- Mn2GeO4 (space group Pnma): HSE06 computed band gap 2.8 eV
- Rb3AsTeSeS2 (space group P21/c), start: r²SCAN: G0W0@r2SCAN least direct gap by G0W0 from r2SCAN 3.65 eV, excess of the least direct gap over the band gap by G0W0 from r2SCAN 0.04 eV
- Ba1 Cd1 O1 S1(110) (space group I-4m2, no. 119): r²SCAN surface energy 0.6 J/m²
- Hf1 O6 V4 (space group Pnma, no. 62), double counting: following, bands: pbesol, kelvin: 600: PBEsol+DMFT at 600 K magnetic ions' share of the states at the poorer edge of the gap by DMFT, taken as 0 if there is no gap or a wide band sets it 62 %